Simulation summary

An Al atom (in AlCl2; bonded to 2 Cl, and to O and Ir of the surface) of reacted AlMeCl2 (split into AlCl2 (on Ir and O) and CH3 (on O)) on Ir(111) with one fcc-bound O atom per four top-layer Ir atoms (2×2 periodicity) (adsorbed at a surface density of 0.98 × 10¹⁴ per cm²) was studied in RPBE ΔSCF on r2SCAN+rVV10 geometries (remark: not checked against measurements; other products may be lower), where its core-level Al 2p3/2 binding-energy shift (relative to Al bonded to C and 2 Cl in gaseous AlMeCl2, after adding the adsorbate-free surface's work function) equals -2.61 eV. Within r2SCAN ΔSCF on r2SCAN+rVV10 geometries, a surface Al atom (bonded to 3 O, and to C of the adsorbate; 0.5 Å above the adsorbate-free surface's top heavy atom; one of 2 alike) beside reacted InMe3 (split into CH3In (on O) and 2 × CH3 (on Al)) on clean (0001) face of Al<sub>2</sub>O<sub>3</sub> in the alpha phase (adsorbed at a surface density of 0.73 × 10¹⁴ per cm²) (remark: its lab check passed, but had no case like this; other products may be lower) is found to have an E<sub>B</sub>(Al 2p3/2) − E<sub>B</sub>(substrate Al 2p3/2) of -0.95 eV, an initial-state Al 2p3/2 chemical shift referenced to the substrate signal of -1.17 eV and a relaxation contribution to the Al 2p3/2 chemical shift with respect to the substrate peak of 0.22 eV. Within r2SCAN ΔSCF on r2SCAN+rVV10 geometries, a surface Al atom (bonded to 6 Ru and 2 Al, and to F of the adsorbate; 0.2 Å above the adsorbate-free surface's top heavy atom; one of 2 alike) beside intact adsorbed SiF4 on bare RuAl(110) (coverage 1.00 per nm²) (remark: its lab check passed, but had no case like this; partly dissociated, with a bond stretched by over 18%; at best metastable, as a reacted form is lower) is found to have an E<sub>B</sub>(Al 2p3/2) − E<sub>B</sub>(substrate Al 2p3/2) of 0.76 eV, an initial-state Al 2p3/2 chemical shift referenced to the substrate signal of 0.81 eV and a relaxation contribution to the Al 2p3/2 chemical shift with respect to the substrate peak of -0.05 eV. A surface Al atom (bonded to 6 Ni and 4 Al, and to O of the adsorbate; 0.1 Å above the adsorbate-free surface's top heavy atom; one of 2 alike) beside intact adsorbed Cr(CO)6 on pristine NiAl (110) facet (adsorbed at a surface density of 1.08 × 10¹⁴ per cm²) was studied in PBEsol ΔSCF on r2SCAN+rVV10 geometries (remark: its lab check passed, but had no case like this; at best metastable, as a reacted form is lower), where its E<sub>B</sub>(Al 2p3/2) − E<sub>B</sub>(substrate Al 2p3/2) equals 0.55 eV. An Al atom (in C4H9AlO; bonded to O and C, and to 2 O of the surface) of the adsorbed product of the step O-AlMe(OiPr)* + H → O-AlMe(OCMe2)* + H2 (earlier: AlMe2(OiPr) monomer binds at O-H and loses Me as CH4) on (101) face of alpha-cristobalite SiO<sub>2</sub> carrying 4.9 hydroxyls per square nanometre as single silanols (adsorbed at a surface density of 0.61 × 10¹⁴ per cm²) was studied in HSE06 ΔSCF on r2SCAN+rVV10 geometries (remark: not checked against measurements; the product may have lower forms), where its Al 2p3/2 binding energy shift vs. gaseous dimethylaluminum isopropoxide (reference Al bonded to O and 2 C) equals 0.08 eV. An Al atom (bonded to 4 Ta of the surface) of reacted AlCl3 (split into Al (on Ta) and 3 × Cl (on Ta)) on pristine Ta(110) (adsorbed at a surface density of 0.81 × 10¹⁴ per cm²) was studied in RPBE ΔSCF on r2SCAN+rVV10 geometries (remark: not checked against measurements; other products may be lower), where its work-function-corrected Al 2p3/2 binding energy shift vs. Al with 3 bonded Cl neighbours in AlCl<sub>3</sub> vapour (Φ of the adsorbate-free surface added) equals -5.94 eV. A surface Al atom (bonded to 3 N, and to F of the adsorbate; 1.9 Å below the adsorbate-free surface's top heavy atom) beside reacted HF (split into F (on Al) and H (on N)) on AlN(0001), with NH2 on three in four of the top Al atoms and NH3 on the rest (coverage 1.00 per nm²) was studied in HSE06 ΔSCF on r2SCAN+rVV10 geometries (remark: its lab check passed, but had no case like this; the slab has an unscreened polarization field; the slab's own field lowers the top's lines by roughly 0.55 eV against the substrate's; other products may be lower), where its E<sub>B</sub>(Al 2p3/2) − E<sub>B</sub>(substrate Al 2p3/2) equals 0.04 eV. Within HSE06 ΔSCF on r2SCAN+rVV10 geometries, an Al atom (bonded to 3 Cl, and to O of the surface) of intact adsorbed AlCl3 on HfO<sub>2</sub> (amorphous, 6.7 surface OH per nm²) (adsorbed at a surface density of 0.84 × 10¹⁴ per cm²) (remark: not checked against measurements; one small patch, and a learned potential made the glass; a bond of the surface opens) is found to have a ΔBE(Al 2p3/2) vs. gas-phase AlCl<sub>3</sub> (reference Al bonded to 3 Cl) of -3.14 eV. Within RPBE ΔSCF on r2SCAN+rVV10 geometries, an Al atom (in C2H5Al; bonded to C, and to 3 Si and 3 Co of the surface) of reacted AlEt3 (split into C2H5Al (on Co and Si) and 2 × C2H5 (on Si)) on Si-terminated bare CoSi<sub>2</sub>(111) surface (outermost trilayer Si-Co-Si) (adsorbed at a surface density of 0.91 × 10¹⁴ per cm²) (remark: not checked against measurements; other products may be lower) is found to have a core-level Al 2p3/2 binding-energy shift (relative to Al bonded to 3 C in gaseous AlEt3, after adding the adsorbate-free surface's work function) of -1.22 eV. An Al atom (bonded to 2 C, and to O and Ru of the surface) of intact adsorbed AlMe3 on O-precovered Ru(0001) (0.25 ML, hcp sites, 2×2) (adsorbed at a surface density of 0.99 × 10¹⁴ per cm²) was studied in r2SCAN ΔSCF on r2SCAN+rVV10 geometries (remark: not checked against measurements; partly dissociated, with a bond stretched by over 18%; at best metastable, as a reacted form is lower), where its core-level Al 2p3/2 binding-energy shift (relative to Al bonded to 3 C in gaseous AlMe3, after adding the adsorbate-free surface's work function) equals -0.72 eV, its initial-state part of the Al 2p3/2 shift (relative to Al bonded to 3 C in gaseous AlMe3, after adding the adsorbate-free surface's work function) equals 2.05 eV and its final-state (screening) part of the Al 2p3/2 shift (relative to Al bonded to 3 C in gaseous AlMe3, after adding the adsorbate-free surface's work function) equals -2.77 eV. An Al atom (in CH3AlCl; bonded to C and Cl, and to 2 Ge of the surface) of reacted AlMe2Cl (split into CH3AlCl (on Ge) and CH3 (on Ge)) on clean (100) surface of germanium with p(2×2) ordering of buckled dimers (adsorbed at a surface density of 0.78 × 10¹⁴ per cm²) was studied in r2SCAN ΔSCF on r2SCAN+rVV10 geometries (remark: not checked against measurements; other products may be lower), where its Al 2p3/2 binding energy shift relative to Al bonded to 2 C and Cl in gas-phase AlMe2Cl equals -2.67 eV, its initial-state part of the Al 2p3/2 shift (relative to Al bonded to 2 C and Cl in gaseous AlMe2Cl) equals 0.20 eV and its final-state (screening) part of the Al 2p3/2 shift (relative to Al bonded to 2 C and Cl in gaseous AlMe2Cl) equals -2.87 eV. Within RPBE ΔSCF on r2SCAN+rVV10 geometries, an Al atom (in CH3AlCl; bonded to C and Cl, and to 3 Rh of the surface) of reacted AlMe2Cl (split into CH3AlCl (on Rh) and CH3 (on Rh)) on pristine Rh(111) (adsorbed at a surface density of 1.01 × 10¹⁴ per cm²) (remark: not checked against measurements; other products may be lower) is found to have an Al 2p3/2 XPS chemical shift vs. gas-phase Al(CH3)2Cl (its Al bonded to 2 C and Cl), corrected by adding the work function of the surface without the adsorbate of -2.71 eV. Within HSE06 ΔSCF on r2SCAN+rVV10 geometries, an Al atom (in C2H7AlN; bonded to N and C, and to 3 N of the surface) of the adsorbed product of the step N-AlEt2* + NH3 → N-AlEt(NH2)* + C2H6 (earlier: AlEt3 monomer binds at N-H and loses Et as C2H6) on (0001) face of beta-Si<sub>3</sub>N<sub>4</sub> bearing 6.0 NH<sub>2</sub> and 6.0 NH species per square nanometre (adsorbed at a surface density of 0.67 × 10¹⁴ per cm²) (remark: not checked against measurements; the product may have lower forms) is found to have a XPS chemical shift of Al 2p3/2 relative to aluminum bonded to 3 C in gaseous triethylaluminum (TEA) of -1.98 eV. Within HSE06 ΔSCF on r2SCAN+rVV10 geometries, an Al atom (bonded to 3 N) of gaseous tris(dimethylamido)aluminium (Al(NMe2)3) (isolated-molecule calculation) (remark: its lab check passed, but lacked some of these elements) is found to have a ΔBE(Al 2p3/2) vs. gas-phase AlCl<sub>3</sub> (reference Al bonded to 3 Cl) of -3.95 eV.